Computed values

We ran DFT (r2SCAN) on Mg3Cu2Zn2P4 [P-3m1, No. 164] (under uniaxial strain of -2.4% in the [11-20] direction) and found that its average transverse strain is 0.797 %.
We ran TM on GdSc2ZnN [P4/mmm] and found that its density of electronic states g(E) within roughly 0.2 eV on either side of the Fermi level is 0.742 states/eV per atom, its spin polarization near the Fermi level is -29.64 % and its largest atomic spin magnetic moment is 6.855 μ_B.
We ran DFT (PBEsol) on TaMoRu2Ni2Si6 [Cm, No. 8] (under uniaxial strain of +2% in the [001] direction) and found that its density of electronic states g(E) within roughly 0.4 eV on either side of the Fermi level is 0.414 states/eV per atom, its E_strain is 1.800 meV per atom and its uniaxial stress σ (positive in tension) is 1.916 GPa.
We ran hybrid DFT (HSE06) on ZnTiP2O8 [C2/m, No. 12] and found that its calculated smallest direct gap is 3.901 eV.
When C26H26F2N2S3 [P-1, No. 2] is calculated with rVV10, the formation energy from the elements is -0.14 eV/atom.
We ran PET-MAD-S 1.6 (machine-learned potential) on LiLuCl4 [I41/a] and found that its formation energy from the elements is -2.36 eV/atom.
When In2GaB2N5 [Cm] is calculated with DFT (r2SCAN), the electron effective mass is 0.23 m₀.
When PbHg3STe3 [Pmm2, No. 25] is calculated with DFT (PBEsol), the hole effective mass (harmonic mean over directions) is 1.407 m₀.